DFT results

compound, case, method, energy of the broken-symmetry S = 2 state relative to the S = 4 state [kJ/mol], energy of the broken-symmetry S = 0 state relative to the S = 4 state [kJ/mol], energy of the broken-symmetry S = 1 state relative to the S = 4 state [kJ/mol], energy of the S = 0 state relative to the S = 4 state [kJ/mol], energy of the S = 6 state relative to the S = 4 state [kJ/mol]
gaseous Rh4F20, "from the crystal with space group P21/c, 2 formula units per primitive cell", r²SCAN on an unrelaxed geometry taken from a crystal, 1.0, 2.0, 26.0, 287, 315